{"formula": "Ni2 O6 Sr3", "sg": "I4/mmm", "xc": "r²SCAN", "maximum magnon velocity [km/s]": 19}
{"formula": "VGa", "sg": "P4/mmm", "xc": "r²SCAN", "remark": "The state that began with all its spins parallel has lost its moments, and lies 93 meV per spin above this order in r2SCAN, which is far less than parallel spins do in the model. So its spins don't follow the model, and none of these values can be relied on", "maximum magnon velocity [km/s]": 160}
{"formula": "Co1 Cu1 Ge1 Ir1", "sg": "F4̄3m", "xc": "r²SCAN", "maximum magnon velocity [km/s]": 110}
{"formula": "thiospinel Co₂MnS₄", "xc": "r²SCAN", "maximum magnon velocity [km/s]": 14}